triclinic LuAgAs4O12 in P-1, #2; vdW-DF-C09 (remark: doubtful); hole effective mass mh* harmonically averaged over directions: 2.145 m_e
Ge2STe in P4/mmm; MACE-MPA-0 (machine-learned potential); cell volume per atom: 23.8 Å^3/atom
tetragonal intermetallic ZrFe4Al8 in I4/mmm, #139, ferromagnetic (110) sheets with alternating magnetization; PBEsol; magnetization M: 0.00 Bohr magnetons per atom
monoclinic Zn6SSe5 in C2/m, #12; PBE; ρ_calc: 5.984 g/cm³; mean nearest-neighbor separation: 2.613 Å; a-axis lattice constant: 6.523 Å; unit cell dimension b: 11.33 Å; unit-cell edge length c: 6.523 Å; conventional-cell β: 109.4 deg
tetragonal TmVSi2 (thulium vanadium silicide) in I41/amd, #141; PBE; a-axis lattice constant: 3.896 Å; unit-cell edge length c: 36.03 Å
m-HfO2; SevenNet-0+D3(BJ) (machine-learned potential); ΔEf: -3.67 eV per atom [measured: formation enthalpy -1113 kJ/mol, or -3.8457 eV/atom (monoclinic, 298 K)]
cubic Mn3Cr4O6F6 in I-43m, #217; PBE+U; ΔEf: -2.22 eV per atom
orthorhombic TaNb2CN2 in Immm, #71; PET-OMAD-S (machine-learned potential); cell volume per atom: 10.7 Å^3/atom